DFT results

At the r²SCAN level, B on Al's site next to C on N's site in wurtzite AlN (space group P63mc) (charge 0, C1 but nearly Cs symmetry, atom: the defect's C, with 1 B and 3 Al as neighbours) shows a largest principal self-force constant with all other atoms frozen of 22.5 eV/Å², a middle eigenvalue of the on-site force-constant matrix with all other atoms held fixed of 16.2 eV/Å² and a smallest eigenvalue of the on-site force-constant matrix with all other atoms held fixed of 11.0 eV/Å².